Calculated properties

wurtzite GaN in P63mc, Ca on Ga's site next to Mn on Ga's site, net spin 2 μB at charge +1 and 3 μB at charge 0 / r²SCAN + one-dimensional multiphonon theory with HSE06 coupling (remark: from an extrapolated curve; such values missed their lab check badly, and real capture can be far faster) / direct MPE hole capture cross section at 300 K (initial charge 0): 1.6e-14 cm²
corundum (aluminium oxide), Pt_Al, net spin 1 μB at charge -2 and 0 μB at charge -3 / HSE06 + one-dimensional multiphonon theory (remark: one charge is never the lowest (negative U); depends on where the coupling is taken; such values missed their lab check badly, and real capture can be far faster) / direct multiphonon electron capture cross-section at 300 K, charge state -2: 3.6e-21 cm² / direct multiphonon electron capture cross-section at 150 K, charge state -2: 2.3e-22 cm² / direct multiphonon electron capture cross-section at 450 K, charge state -2: 1.3e-20 cm² / direct multiphonon electron capture coefficient at 300 K for the defect in charge state -2: 6.8e-14 cm³/s / thermal activation energy of σn near 300 K, electron capture at q = -2: 0.09 eV
4H-carborundum in P6₃mc, Sc_Si–Va_C complex, on the hexagonal site of C and the quasi-cubic site of Si, net spin 0 μB at charge +1 and 1 μB at charge 0 / HSE06 + one-dimensional multiphonon theory (remark: other routes probably dominate; such values missed their lab check badly, and real capture can be far faster) / direct MPE hole capture cross section at 300 K (initial charge 0): 3.3e-20 cm² / direct MPE hole capture cross section at 150 K (initial charge 0): 1.5e-20 cm² / direct MPE hole capture cross section at 450 K (initial charge 0): 9.2e-20 cm² / nonradiative hole capture coefficient at 300 K, direct multiphonon emission, for a centre initially in charge state 0: 3e-13 cm³/s / activation energy of the hole capture cross section near 300 K for charge state 0: 0.05 eV
elemental silicon, Se_Si–Te_Si complex, net spin 1 μB at charge +1 and 0 μB at charge 0 / HSE06 + one-dimensional multiphonon theory (remark: depends on the cell's size; from an extrapolated curve; other routes probably dominate; such values missed their lab check badly, and real capture can be far faster) / direct multiphonon electron capture cross-section at 300 K, charge state +1: 4.3e-15 cm² / direct multiphonon electron capture cross-section at 150 K, charge state +1: 2.1e-15 cm² / direct multiphonon electron capture cross-section at 450 K, charge state +1: 6.9e-15 cm² / direct multiphonon electron capture coefficient at 300 K for the defect in charge state +1: 9e-08 cm³/s / thermal activation energy of σn near 300 K, electron capture at q = +1: 0.03 eV
m-hafnium dioxide, Si_Hf–Va_O complex, on the O site with 3 Hf neighbours at a mean 2.08 Å, net spin 0 μB at charge 0 and 1 μB at charge -1 / r²SCAN + one-dimensional multiphonon theory with HSE06 coupling (remark: one vibration describes it poorly; from an extrapolated curve; such values missed their lab check badly, and real capture can be far faster) / direct multiphonon electron capture cross-section at 300 K, charge state 0: 1.6e-15 cm²
zinc monoxide, Si_Zn–Va_O complex, net spin 1 μB at charge +3 and 0 μB at charge +2 / DD-r²SCAN + one-dimensional multiphonon theory with HSE06 coupling (remark: one charge is never the lowest (negative U); the pair isn't bound at some charges; from an extrapolated curve; near or past the s-wave limit, so it only shows fast capture; such values missed their lab check badly, and real capture can be far faster) / direct multiphonon electron capture cross-section at 300 K, charge state +3: 4.1e-13 cm²
ordered Hf₀.₅Zr₀.₅O₂ in Pc, Ge_Hf, net spin 0 μB at charge 0 and 1 μB at charge -1 / HISS + one-dimensional multiphonon theory with HSE06 coupling (remark: one charge is never the lowest (negative U); one vibration describes it poorly; from an extrapolated curve; such values missed their lab check badly, and real capture can be far faster) / direct multiphonon electron capture cross-section at 300 K, charge state 0: 3.6e-16 cm²
monoclinic ZrO2 in P21/c, As on O's site, on the O site with 3 Zr neighbours at a mean 2.09 Å, net spin 0 μB at charge +3 and 1 μB at charge +2, in a metastable form at charge +3 / r²SCAN + one-dimensional multiphonon theory with HSE06 coupling (remark: it has rearranged away from the named sites; one charge is never the lowest (negative U); other routes probably dominate; such values missed their lab check badly, and real capture can be far faster) / direct multiphonon electron capture cross-section at 300 K, charge state +3: 1.7e-16 cm²